DFT results

1. orthorhombic Ga2 Ge1 Na2 S6 (space group Fdd2, #43): r2SCAN+rVV10 density 2.93 g/cm³, energy above competing phases -23 meV/atom, cohesive energy 3.77 eV/atom [experiment: density = 2.944 g/cm³ (orthorhombic, from X-ray cell)]
2. tetragonal O4 Ti1 Zn2 (space group P4₃22, #95): r2SCANh, of the electrons alone, at long wavelengths birefringence 0.007, refractive index 2.123 [experiment: O4 Ti1 Zn2 (Fd-3m): refractive index = 2.17 (at 589 nm)]
3. orthorhombic Ni2 Tb2 Zn1(1 1 2) surface (space group Immm, #71), nonmagnetic calculation: r2SCAN meta-GGA surface energy 1.3 J/m²
4. rhombohedral Li1 O6 Ta1 Te1 (space group R3, #146): DD-RSH-CAM with spin-orbit coupling theoretical excess of the least direct gap over the band gap by DD-RSH-CAM 0.31 eV
5. Ti2NbBi (space group P42/mmc), (211) surface: r2SCAN meta-GGA surface energy 1.4 J/m²
6. tetragonal Be1 Cd1 P4 Si2 (space group I4̄, #82): AMSET without the carriers' screening of phonons (r2SCAN's bands fitted to HSE06's, with spin-orbit coupling) mobility of electrons at 600 K by AMSET 118 cm²/(V s), peak power factor with electrons at 600 K by AMSET 43.8 μW/(cm K²), Seebeck coefficient with 10¹⁹ electrons per cm³ at 600 K by AMSET -408 μV/K, peak figure of merit with electrons at 600 K for an assumed lattice 1.38, mobility of electrons at 600 K by AMSET along the second-best axis 104 cm²/(V s), rate at which polar phonons scatter electrons in the pure crystal at 600 K 27.6 per ps
7. monoclinic P3 Sr1 (space group C2/m, #12): Boltzmann equation in r2SCAN share of the lattice thermal conductivity that is tunnelling between modes at 300 K by the Boltzmann equation in r2SCAN 5.53 %, ratio of the best direction's lattice thermal conductivity to the worst's at 300 K by the Boltzmann equation in r2SCAN 1.39, lattice thermal conductivity in its worst direction at 300 K by the Boltzmann equation in r2SCAN 2.30 W/(m K), mean width of the phonons, as a share of their frequency, at 300 K by the Boltzmann equation in r2SCAN 1.43 %, mean lattice thermal conductivity at 300 K by the Boltzmann equation in r2SCAN 2.76 W/(m K)
8. orthorhombic Bi1 In1 Te1 (space group Pnma, #62): r2SCAN meta-GGA density 6.90 g/cm³, energy above competing phases -7 meV/atom, cohesive energy 2.64 eV/atom